According to r²SCAN, fluorine replacing oxygen (F_{O}) in IGZO (P2/m) (ordered rows of Ga and Zn, defect charge +1, Cs point symmetry) has a d(F–Zn) at the defect of 2.143 angstrom and a net μ_spin of 0 Bohr magnetons.

At the GGA-PBEsol level, Be-doped wurtzite GaN with 12.5% cation substitution and compensating N vacancies on 4.17% of N sites (fully relaxed, single Ga₄₂Be₆N₄₆ SQS, single domain) (remark: not checked against measurements) shows an elastic tensor component C11 of 314 GPa, an elastic tensor component C12 of 119 GPa, an elastic tensor component C13 of 88 GPa, an elastic tensor component C33 of 350 GPa and an elastic tensor component C44 of 82 GPa.

At the r²SCAN+rVV10 level, cadmium atom replacing gallium in a free-standing GaS monolayer shows a thermodynamically stable charge state with the Fermi level at mid-gap of -1 e.

According to r²SCAN molecular dynamics, one impact of a neutral 25 eV He atom on bare W(100) (incident along the normal, on a line that passes 1.87 Å from W at the top and 1.94 Å from W at the top, slab at 0 K, depths below the host's highest atom, negative above it) (remark: one trajectory, not a mean) has a distance from the projectile to the nearest atom at 11.9 fs of 1.02 angstrom, a distance from the projectile to the nearest atom at 13.7 fs of 1.36 angstrom, a distance from the projectile to the nearest atom at 18.3 fs of 1.46 angstrom, a distance from the projectile to the nearest atom at 20.4 fs of 1.92 angstrom, a distance from the projectile to the nearest atom at 22.4 fs of 2.47 angstrom and a distance from the projectile to the nearest atom at 26.3 fs of 3.67 angstrom.

At the RPBE level, an As dangling bond (backed by two Ga and one As) near the interface of Al2O3 on As-terminated GaAs(001) (1.2 Å into the GaAs from interface 1, the upper As-terminated (001) face of GaAs against Al2O3, total charge 0, reaction: As• + H2 → As-H + H) (remark: one path at one site in one model; the released atom ends up bonded, not free; not checked against measurements) shows a reaction energy, ΔE of 0.48 eV.

At the r²SCAN level, a freestanding 2.97-nm-thick (101)-oriented thin film of tungsten disilicide (I4/mmm) ([1-1-1] transport at 300 K, 30 atomic layers, two Si-terminated surfaces with an as-cut outer Si–W interlayer distance of 0.99 Å) (remark: not checked against measurements) shows a ballistic conductance per unit width at E − E_F = -0.2 eV of 9.61 G₀/nm, a ballistic conductance per unit width at E − E_F = -0.1 eV of 9.16 G₀/nm, a ballistic conductance per unit width at E − E_F = +0.1 eV of 8.44 G₀/nm and a ballistic conductance per unit width at E − E_F = +0.2 eV of 7.15 G₀/nm.

According to ωB97M-V/SMD//B3LYP-D4, the second transition state in the aqueous cleavage of the Si-O bond of Si(CH3)(OH)2-OH (a cluster model of a low-k organosilicate) by HF with H3O⁺ (3 further explicit waters, etchant at 1 mol/L, its parts already together, associative path; at this point: Si-O breaks) has a Wiberg bond order (WBO) of the silicon–oxygen bond to the leaving group of 0.22, an IAO atomic charge at the Si centre of 1.86 e and an IAO atomic charge on the departing O atom of -0.75 e.

At the HSE06 on r²SCAN geometries level, gallium arsenide (F-43m) ((001)[110] shear loading, all other σ_ij = 0) (remark: on a coarse k-mesh that may miss the band edges) shows an E_g at the highest stress reached with r2SCAN of 0.00 eV.

According to transition-state theory on HSE06-D3(BJ)//r²SCAN+rVV10, the reaction HfCp2Me2 → Hf(C5H5)2Me* + Me* (HfCp2Me2 = bis(cyclopentadienyl)dimethylhafnium) on amorphous HfO₂ with 6.7 OH/nm² (A = 1.19 nm², P = 10 Pa) (remark: r2SCAN+rVV10 missed its lab check on sticking probabilities; a lower path may exist; one patch of a glass that a learned potential made; the product can fall back, so it assumes a further step that takes 1 s; with estimated vibrations) has a common logarithm of the net per-site reaction rate in s⁻¹ at 150 °C, competition from other reactions ignored of -5.2, a common logarithm of the net per-site reaction rate in s⁻¹ at 250 °C, competition from other reactions ignored of -4.3, a common logarithm of the net per-site reaction rate in s⁻¹ at 350 °C, competition from other reactions ignored of -6.0 and a common logarithm of the net per-site reaction rate in s⁻¹ at 450 °C, competition from other reactions ignored of -7.3.

According to r²SCAN, an O atom (bonded to 1 In and 3 Zn; 3.86 Å from the defect) at interstitial H (charge +1; as a hydroxyl; nearest metals In at 2.5 Å, In at 2.7 Å, In at 2.7 Å, Zn at 2.8 Å and Zn at 3.0 Å) in amorphous InGaZnO_x (In/Ga/Zn molar ratio 5/1/6) (remark: such values missed their lab check; a learned potential made the glass) has a ¹⁷O NMR quadrupolar coupling parameter C_Q of 2.94 MHz and a η (EFG) of 0.17.

According to r²SCAN + SOC + Boltzmann transport with a constant mean free path, BaPtGe3 (I4mm) (r2SCAN structure) (remark: the same calculation in r2SCAN missed its lab check; a component's sign depends on the scattering that is assumed) has an initial slope dρ_H/dB of the ordinary Hall resistivity for B ∥ a at 295 K (negative if electron-like) of 0.250 ×10⁻¹⁰ m³/C, a normal Hall coefficient at 295 K in a weak magnetic field parallel to c (negative for n-type conduction) of 3.66 ×10⁻¹⁰ m³/C and an ordinary ⟨R_H⟩ (295 K, B → 0, orientation average) of 1.39 ×10⁻¹⁰ m³/C.

According to HSE06-D3(BJ)//r²SCAN+rVV10 with a ωB97M-V cluster correction, the etch step (*O)3Si(OH) + HCl(g) → (*O)2SiCl(OH) + *OH (HCl breaking the Si-O back bond) on SiO₂ (amorphous) with 2.1 × 10¹⁴ OSiMe3/cm² and 2.1 × 10¹⁴ OH/cm² (at the silicon atom originally bound to oxygen at 1.61, 1.61, 1.62 and 1.65 Å, with the 1.65 Å bond being cleaved, 1.45 nm² slab model) (remark: r2SCAN+rVV10 missed its lab check on barriers; one patch of a glass that a learned potential made; one site of one small amorphous model; the reference surface relaxed to a lower form) has a ΔE‡ relative to the adsorbed reactants of 2.09 eV, a TS energy relative to isolated reactants of 1.78 eV, an activation energy of the reverse reaction of 0.28 eV and an overall reaction barrier, taken as the greatest climb from any state to one after it of 2.09 eV.

According to r²SCAN+rVV10, the reaction HfCp(NMe2)3 → C11H22HfN3* + H* (by C-H scission; HfCp(NMe2)3 = (cyclopentadienyl)tris(dimethylamido)hafnium) at a full inhibitor layer of 1,3-dimethylimidazol-2-ylidene (bound by IMe → C5H7N2* + ½ H2; 3.4 per nm²), less one molecule per cell, on bare Cu(111) slab (surface cell area 1.48 nm²) (remark: an unconfirmed saddle; the inhibitors move aside, over an unknown barrier) has a partial charge of the reacting Cu atom at the transition state from Bader analysis of -0.02 e, a partial charge of the reacting C atom at the transition state from Bader analysis of 0.49 e and a partial charge of the reacting H atom at the transition state from Bader analysis of -0.26 e.

According to rev-vdW-DF2, HF adsorbate on a clean RuO₂(110) substrate (coverage 0.85 per nm², reacted: split into F (on Ru) and H (on O), 1 F-H bond opened) (remark: the same calculation in r2SCAN+rVV10 missed its lab check) has a reactive adsorption energy relative to the gas-phase molecule (negative = exothermic) of -1.66 eV.

According to r²SCAN+rVV10, initially bare wurtzite-structure ZnO(10-10) in which each of 6.0 O per nm² has been replaced by 2 Br (1.34 nm² supercell) has a mean Bader charge of added Br bonded to 2 Zn of -0.54 e and a mean bonded Br-Zn interatomic distance, added Br attached to 2 Zn of 2.433 angstrom.

At the r²SCAN+rVV10 level, 5L-WSe₂ in the AbA BcB AbA CaC AcA configuration (bottom-up stacking notation, uppercase anions) shows an interlayer distance between the facing atomic planes of layers 1 and 2 from the bottom of 3.278 angstrom, an interlayer distance between the facing atomic planes of layers 2 and 3 from the bottom of 3.270 angstrom, an interlayer distance between the facing atomic planes of layers 3 and 4 from the bottom of 3.272 angstrom and an interlayer distance between the facing atomic planes of layers 4 and 5 from the bottom of 3.266 angstrom.

At the TASK level, an O vacancy with added NH near the interface of amorphous HfO2 on amorphous In2O3 (6.5 Å into the amorphous In2O3 from interface 1) (remark: one site in one model; shallow levels aren't counted; the passivant doesn't stay bonded at the defect) shows a stable defect charge at E_F − E_V = 0, with E_V that of a-In₂O₃ of 2 e and a stable charge state at the CBM of amorphous In₂O₃ of 0.00 e.

According to rev-vdW-DF2 on r²SCAN+rVV10 geometries, K single atom + V_S(top) in free-standing 1T-PtS₂ monolayer (remark: the same calculation in r2SCAN+rVV10 missed its lab check) has a maximum binding energy over all sites, relative to the free atom (positive = bound) of 2.77 eV, an E_TS (through-sheet penetration, free atom = 0) of 2.17 eV, an energy change from an adatom on the pristine sheet to the most stable site of -0.77 eV and an energy relative to an adatom on the pristine sheet at the transition state for passing through of 4.18 eV.

At the TASK level, a Si vacancy near the interface of Si4O5N2 on Si(001) (1.8 Å into the Si from interface 2, at a site bonded to 4 Si) (remark: one site in one model; one charge is only metastable; includes a wider rearrangement of the stack; the same calculation in HSE06 missed its lab check) shows an E(+2/0) − E_V, with E_V of Si of -0.50 eV.

According to r²SCAN, carbon replacing zirconium (C_{Zr}) in t-zirconia has a Bader charge of the C atom in charge state +4 of 2.36 e, a Bader charge of the C atom in charge state +2 of 2.35 e, a Bader charge of the C atom in charge state 0 of 2.33 e and a Bader charge of the C atom in charge state -4 of 0.16 e.

At the ωB97M-V//ωB97X-D3(BJ) level, gaseous ReH4 (name: rhenium tetrahydride) (remark: not checked against measurements) shows a vertical IP of 8.18 eV, an AIE of 8.21 eV, an electron affinity at the fixed neutral geometry of 1.27 eV, an EA (adiabatic) of 1.50 eV and an anion vertical electron detachment energy (VEDE) of 3.13 eV.

At the optB88-vdW//r²SCAN+rVV10 level, the reaction [C6H15O3Si]* + Ru(tmm)(CO)3 → [C6H15O3Si]Ru(tmm)(CO)2* + CO (Ru(tmm)(CO)3 = tricarbonyl(trimethylenemethane)ruthenium) at a full inhibitor layer of trimethoxy(propyl)silane (bound by Si(nPr)(OMe)3 → SiC6H15O3* + ½ H2; 1.9 per nm²) on bare Ru(0001) slab (surface cell area 1.57 nm²) (remark: not checked against measurements) shows a reaction energy from the separated reactants to the adsorbed products of 0.75 eV.

At the B2GP-PLYP-D3(BJ)//ωB97X-D3(BJ) level, gaseous IrFCl (name: chlorofluoroiridium) (remark: the doublet is spin-contaminated, so the true gap may differ much) shows a doublet–quartet electronic energy gap (E_D − E_Q) of 0.55 eV.

According to a collision-limit estimate on CCSD(T)//PBE0-D3(BJ), the gas-phase reaction [NbCl5]2 → 2 NbCl5 (remark: not checked against measurements; at the collision or kT/h limit) has a log10 of an upper bound on the high-pressure rate constant in s⁻¹ at 300 °C of 13.1.

At the transition-state theory on PBE0-D3(BJ) level, the gas-phase reaction AlCl2(NHtBu) → AlCl2(NH2) + Me2C=CH2 (remark: not checked against measurements) shows a log10 of the high-pressure-limit rate constant in s⁻¹ at 200 °C of -18.1, a log10 of the high-pressure-limit rate constant in s⁻¹ at 300 °C of -12.5 and a log10 of the high-pressure-limit rate constant in s⁻¹ at 400 °C of -8.5.

According to ωB97X-D3(BJ), gaseous InCl2(Me-amd) (name: dichloro(N,N'-dimethylacetamidinato)indium) has a Hirshfeld charge of the indium atom of 0.61 e, a Hirshfeld charge per Cl atom of -0.29 e and a Hirshfeld charge on the N,N'-dimethylacetamidinato ligand of -0.04 e.

At the rev-vdW-DF2 level, EtCOOH adsorbed on bare RuAl(110) (molecular adsorption, coverage 1.00 nm⁻²) shows a shortest bond from adsorbate C to surface Ru of 2.08 angstrom.

According to r²SCAN+rVV10//rev-vdW-DF2, the reaction CH3C(CH2)CH2* → tmm* + H* on Mo/N-terminated β-Mo2N(001) (tmm: trimethylenemethane) (remark: not checked against measurements; the program warned about an electronic state) has a reaction energy relative to isolated adsorbed species, without coadsorbate interactions of -0.53 eV.

At the HSE level, an O vacancy near the interface of HfO2/SiO2 on Si(001) (1.6 Å into the amorphous HfO2 from interface 2, the first interface of SiO2 with HfO2, at a site bonded to 3 Hf) (remark: one site in one model; one charge is only metastable; the glass itself may hold the carrier; the defect moves or rebonds away from this site; a lower structure may be missing; this method missed its lab check) shows an E(+2/0) − E_V, with E_V of Si of 1.45 eV, an E_C − E_t (+2/0, Si) of -0.32 eV, a (+2/0) charge transition level above the VBM of amorphous SiO₂ of 4.95 eV, an energy from the +2/0 transition level up to the amorphous SiO₂ CBM of 2.52 eV, a (+2/0) charge transition level above the VBM of amorphous HfO₂ of 4.64 eV and an energy from the +2/0 transition level up to the amorphous HfO₂ CBM of 0.91 eV.

At the r²SCAN+rVV10 level, SiF4 adsorbed on bare cubic TaN(100), distorted (coverage 0.65 per nm², intact) (remark: partly dissociated, with a bond stretched by over 18%; the thin slab distorts; the surface is metastable, as it has a lower form) shows a slab deformation energy of 0.55 eV, an energy cost of distorting the adsorbate from its free geometry to its adsorbed geometry of 6.05 eV, an interaction energy (E_int) of the distorted fragments, adsorbate and surface of -8.59 eV, a ΔE_c,nl on adsorption (nonlocal dispersion term) of -0.40 eV, an adsorption-induced change in zero-point energy of -0.02 eV and a largest harmonic wavenumber of the adsorbed species of 869 cm⁻¹.

According to ωB97M-V/SMD//B3LYP-D4, the Si-O hydrolysis step in acidic wet etching of SiO₂ (modeled by the Si(OH)₃-OSi(OH)₃ cluster) with aqueous H₃O⁺ (3 added explicit waters, c(etchant) = 1 mol/L, associative path instead of the lowest path located) (remark: this method missed its lab check; probably too high, as the hydronium must stay beside the bond) has an effective activation Gibbs energy at 25 °C (maximum rise above the lowest preceding minimum, reactants included) of 89.8 kJ mol⁻¹.

At the LDA + Kubo-Greenwood on PBEsol geometries level, antisite mixing between the sublattices of LuAl₃ (Pm-3m) (LRO parameter 0.74, ordered = 1, random = 0, no phonons, orientation-averaged) (remark: not checked against measurements) shows a residual electrical resistivity of 82.6 μΩ·cm.